{"compound": "low-density non-crystalline InGaZnO4 (mass density 4.75 g/cm³)", "system": "In atom (bonded to 5 O; 3.43 Å from the defect) at an O vacancy holding one H (charge -1; as H on metal; the missing O was bonded to 2 In and 1 Ga; nearest metals Ga at 1.6 Å, In at 2.3 Å, Ga at 3.3 Å, In at 3.6 Å and In at 3.7 Å)", "method": "HSE06 on r²SCAN geometries", "remark": "such values missed their lab check, which had only other elements; a learned potential made the glass; metals trap two of the electrons, and in HSE06 such forms are almost never as stable as charge +1", "QCC C_Q for In-115 [MHz]": 84}